Calculated properties

When interstitial gallium (Ga_{i}) in Lu3Ga5O12 (Ia-3d) is calculated with DD-RSH-CAM (remark: further charges may be stable), the transition level above valence band (+3/+1) is 5.17 eV, the transition level below conduction band (+3/+1) is 1.49 eV, the transition level above valence band (+1/0) is 6.63 eV and the transition level below conduction band (+1/0) is 0.03 eV.

When a fluorine dopant on an oxygen site neighboring an aluminum dopant on a hafnium site (FO–AlHf) in HfO2 (Pca21) is calculated with PBE0 (remark: the host may rearrange around Al_Hf–F_O(+2)), the transition level above valence band (+2/+1) is 0.74 eV.

We ran DFT-HSE06 on a chromium dopant on a scandium site (CrSc) in Sc3InS6 (R3) (site 3a at 0 0 0.2) and found that its transition level above valence band (0/-1) is 2.00 eV and its transition level below conduction band (0/-1) is 0.40 eV.

We ran r²SCAN+rVV10 with HSE06 band edges on a lithium dopant on a magnesium site (LiMg) in MgZnSe2 (R3m) (remark: further charges may be stable) and found that its transition level above valence band (0/-1) is 0.63 eV and its transition level below conduction band (0/-1) is 2.13 eV.